r²SCAN + SOC predicts that Ac2Te2S in Cmc21 has a valence spin splitting of 10 meV, a valence spin splitting coefficient α of 0.14 eV Å, a conduction spin splitting of 0.00 meV and a conduction spin splitting coefficient α of 0.08 eV Å.